Compound  Functional  Remark  Result
Ta₃Si/HfO₂ gate stack  r2SCAN with HSE06 band edges  a learned potential made the glass; doubtful  Schottky barrier Φp 4.06 eV
Bi₂Te₃ monolayer/Au(100) interface  r2SCAN+rVV10 with HSE06 band edges  this method failed a lab check: a barrier's change between two contacts, against spectra  Schottky barrier Φp 1.23 eV
Pb₃Ni/HfO₂ gate stack  r2SCAN with HSE06 band edges  a learned potential made the glass; doubtful  Schottky barrier Φp 3.65 eV
amorphous Al0.8Ga0.2O1.5 on 4H-SiC  r2SCAN with hybrid band edges  a learned potential made the glass  valence band offset (barrier for holes) 2.97 eV
GaN channel with a P₀.₇In₀.₃O₂.₂ dielectric  r2SCAN with hybrid band edges  a learned potential made the glass  valence band offset (barrier for holes) 1.93 eV
amorphous Si0.6Zn0.4O1.6 on GaN  r2SCAN with hybrid band edges  a learned potential made the glass  valence band offset (barrier for holes) 1.56 eV
Al₃Tl/HfSiO₄ gate stack  r2SCAN with HSE06 band edges  a learned potential made the glass; doubtful  Schottky barrier Φp 4.89 eV
Bi₂Se₃ monolayer/Pd(110) interface  r2SCAN+rVV10 with HSE06 band edges  the sheet didn't stay whole; this method failed a lab check: a barrier's change between two contacts, against spectra  Schottky barrier Φp 1.31 eV
GaN channel with a Sr₀.₆P₀.₄O₁.₆ dielectric  r2SCAN with hybrid band edges  a learned potential made the glass  valence band offset (barrier for holes) 1.36 eV
Mo₃Zr/Al₂O₃ gate stack  r2SCAN with HSE06 band edges  a learned potential made the glass; doubtful  Schottky barrier Φp 4.67 eV
Ti3Fe on amorphous HfO2  r2SCAN with HSE06 band edges  a learned potential made the glass; doubtful  Schottky barrier Φp 4.35 eV
GaN channel with a TaYO₄ dielectric  r2SCAN with hybrid band edges  a learned potential made the glass  valence band offset (barrier for holes) 1.15 eV
Sb₃Ta/ZrO₂ gate stack  r2SCAN with HSE06 band edges  a learned potential made the glass; doubtful  Schottky barrier Φp 3.37 eV
Au₃Nb/HfO₂ gate stack  r2SCAN with HSE06 band edges  a learned potential made the glass; doubtful  Schottky barrier Φp 3.27 eV
BaSi/HfSiO₄ gate stack  r2SCAN with HSE06 band edges  a learned potential made the glass; doubtful  Schottky barrier Φp 5.14 eV
TlZr on amorphous SiO2  r2SCAN with HSE06 band edges  a learned potential made the glass; doubtful  Schottky barrier Φp 5.33 eV
Ni₃V/ZrO₂ gate stack  r2SCAN with HSE06 band edges  a learned potential made the glass; doubtful  Schottky barrier Φp 3.57 eV
Ta₃Bi/Al₂O₃ gate stack  r2SCAN with HSE06 band edges  a learned potential made the glass; doubtful  Schottky barrier Φp 3.98 eV
4H-SiC channel with a Si₀.₅Ti₀.₅O₁.₇₁N₀.₁₉ dielectric  r2SCAN with hybrid band edges  a learned potential made the glass  valence band offset (barrier for holes) 1.77 eV
Ir₃Hf/ZrO₂ gate stack  r2SCAN with HSE06 band edges  a learned potential made the glass; doubtful  Schottky barrier Φp 3.47 eV
I4/m Nb₄N₅(001) on Fm-3m PbSe(100)  r2SCAN+rVV10 with HSE06 band edges  this method failed a lab check: a barrier's change between two metals on one substrate  Schottky barrier Φp 0.980 eV
4H-SiC channel with an Er₀.₅Ta₀.₅O₁.₇₁N₀.₁₉ dielectric  r2SCAN with hybrid band edges  a learned potential made the glass; 4f levels left out  valence band offset (barrier for holes) 1.77 eV
NiRu/HfO₂ gate stack  r2SCAN with HSE06 band edges  a learned potential made the glass; doubtful  Schottky barrier Φp 3.49 eV
BiOCl monolayer/Cu₃Au(111) interface  r2SCAN+rVV10 with HSE06 band edges  this method failed a lab check: a barrier's change between two contacts, against spectra  Schottky barrier Φp 3.70 eV